DFT results

[MACE-MPA-0 (machine-learned potential)] ZnO₂ (Pa3̄, No. 205): formation energy = -0.9 eV per atom [measured: formation enthalpy -300 kJ/mol]
[HSE06 hybrid DFT] Cu₃Sn(101̄0) surface (P6₃/mmc, No. 194), t_film = 4.8 Å: vacuum work function = 4.3 eV
[HSEsol+SOC] VNiGe(010) surface (P2₁/m, No. 11), t_film = 4.0 Å (remark: doubtful: it includes the strain energy of another functional's geometry): E_surf = 2.2 J m⁻²
[GGA-PBEsol] MnO (R-3m), Fe substituting for Mn, under -3.6% of biaxial strain in the (0001) plane, 1 in 14: substitutional energy = 0.9 eV
[v2-sregTM] SrMg₃La₂(110) surface (P4/mmm, No. 123), t_film = 8.4 Å: vacuum work function = 3.2 eV
[r2SCAN meta-GGA] LaPtAuGa₂(110) surface (P4/nmm, No. 129), t_film = 6.6 Å: E_surf = 1.2 J m⁻²
[MS-PBEl] MgCdS₂(100) surface (Pna2₁, No. 33), t_film = 3.5 Å (remark: doubtful: it includes the strain energy of another functional's geometry): E_surf = 0.3 J m⁻²
[rev-vdW-DF2] AsP₅ (Cm, No. 8), 2D sheet, 1L nanosheet (remark: doubtful): EA = 4.3 eV
[r²SCAN+SOC] Sc₅Si₂Te₂(110) surface (Cmce, No. 64), t_film = 12.9 Å (remark: doubtful: it includes the strain energy of another functional's geometry): E_surf = 1.3 J m⁻²
[r2SCAN meta-GGA] HfZr₂Cr₂N₅ (C2/m, No. 12): compression modulus = 233 GPa
[HSE06+D3(BJ)] NbOCl₂Br (C2, No. 5): calculated widest gap in the density of states around EF = 3.248 eV, calculated energy separation between the highest filled and lowest empty states = 3.248 eV
[vdW-DF3-opt2] SrTiN2 (P4/nmm), (100) surface, 13.5 Å film (remark: doubtful: it includes the strain energy of another functional's geometry): E_surf = 1.4 J m⁻²
[r²SCAN+D3(BJ)] RhClI2, Te substituting for I in a sheet, 1 in 16: total magnetic moment per cell = 1 μB, highest spin moment of any atom = 0.398 μB
[GGA-PBEsol] MnPt₅Ni₆ (Cmmm, No. 65): vL (polycrystal) = 4.655 km s⁻¹, polycrystalline transverse sound velocity = 2.449 km s⁻¹, Debye temperature derived from elastic moduli = 350.3 K
[r2SCAN meta-GGA] Cs2SnCl4Br2 (I4/mmm), (100) surface, 7.5 Å film: EA = 4.3 eV
[PET-OMat-S (machine-learned potential)] Zn₂Ge₂AsSb₃ (C2, No. 5): polycrystalline shear modulus in the Voigt-Reuss-Hill approximation = 25.51 GPa, Young's modulus (Voigt–Reuss–Hill average) = 64.52 GPa, highest Γ-point phonon frequency of the simulation cell = 230.8 cm-1, Poisson's ratio νH in the Hill approximation = 0.265, vL (polycrystal) = 3.875 km s⁻¹, polycrystalline transverse sound velocity = 2.192 km s⁻¹
[GGA-PBEsol] Mo₂Ni(101) surface (I4/mcm, No. 140), t_film = 5.5 Å: density of states within about 0.2 eV of the Fermi energy = 1.121 states/eV per atom
[SG4] V5Ru6Zn (Cmmm), (010) surface, 18.9 Å film (remark: doubtful: it includes the strain energy of another functional's geometry): E_surf = 3.1 J m⁻²
[HSE06 hybrid DFT] Zr6SiSb2 (P-62m), (10-10) surface, 19.5 Å film: vacuum work function = 3.8 eV
[HSE06 hybrid DFT] MgY₄Rh₅ (P4/mmm, No. 123), neutral Rh vacancy defect (site 1 of 3), 40-atom supercell: density of states within about 0.4 eV of the Fermi energy = 0.339 states/eV per atom
[r2SCAN meta-GGA] Ru₅Rh(100) surface (C2/m, No. 12), t_film = 14.1 Å: density of states within about 0.2 eV of the Fermi energy = 1.011 states/eV per atom
[r2SCAN meta-GGA] IrRhCo₂(100) surface (I4̄m2, No. 119), t_film = 5.4 Å: magnetic moment per atom = 1.4 μB/atom
[GGA-PBEsol] Al₆PAs₅ (R3, No. 146) (remark: doubtful): CBM effective mass = 0.30 m0
[r2SCAN meta-GGA] VHf₃NbC₅(010) surface (Imm2, No. 44), t_film = 4.5 Å: E_surf = 1.8 J m⁻²
[DFT-LDA] Ta₂TiPt₂Se₁₀ (Cm, No. 8), 2D sheet, 2-layer-thick film: density of states within about 0.2 eV of the Fermi energy = 0.335 states/eV per atom
[r2SCAN meta-GGA] Pd₄Ag₃(101) surface (I4/mmm, No. 139), t_film = 8.3 Å: density of states within about 0.2 eV of the Fermi energy = 0.790 states/eV per atom
[r²SCAN+SOC] A15 Nb₃Sn (Pm3̄n, No. 223), Sb on the Nb site, 1/24 substitution (remark: doubtful: it includes the strain energy of another functional's geometry): substitutional energy = 0.5 eV
[r2SCAN meta-GGA] Y₄Zn₃Ga (R3̄m, No. 166), neutral Y vacancy defect (next to 1 Ga and 7 Zn), 32-atom supercell: density of states within about 0.4 eV of the Fermi energy = 0.735 states/eV per atom
[GGA-PBEsol] Rb₂NiH₄(100) surface (I4/mmm, No. 139), t_film = 5.9 Å: E_surf = 0.2 J m⁻²
[r2SCAN meta-GGA] SrCu2As2 (P4/nmm), (100) surface, 6.4 Å film: density of states within about 0.2 eV of the Fermi energy = 0.447 states/eV per atom
[HISS] V₄W₃Cr (P4/mmm, No. 123): calculated VBM–CBM gap = 0.0 eV
[HSE06+D3(BJ)] TiHf₃Se₈ (P2/m, No. 10): calculated VBM–CBM gap = 0.7 eV